tetragonal MoNTi (I4̄m2, no. 119) was studied in PET-MAD-S 1.6 (machine-learned potential), where its isotropic shear modulus μ (Hill approximation) equals 112.6 GPa, its Young's modulus (Voigt–Reuss–Hill average) equals 291.6 GPa, its elastic tensor component C11 equals 484.6 GPa, its elastic tensor component C12 equals 138.5 GPa, its elastic tensor component C13 equals 178.8 GPa and its elastic tensor component C33 equals 255.8 GPa. Within DFT (PBEsol), a neutral indium vacancy (11-fold site) in hexagonal BiIn₂ (P6̄m2, no. 187) (27-site supercell) is found to have a near-Fermi-level density of states (DOS, window half-width ≈ 0.4 eV) of 0.486 states/eV per atom.